ZnMo$_{2}$O$_{4}$ [Fd$\bar{3}$m, No. 227], transition: Néel | HSE06 fit to orders | mean-field Néel temperature T_N from HSE06 energy mapping 718 K | Curie-Weiss temperature from HSE06 energy mapping -2126 K